Y2CoAuC (P4/mmm) by DFT (r2SCAN) → states at Fermi level with spin-orbit coupling 0.43 per eV per atom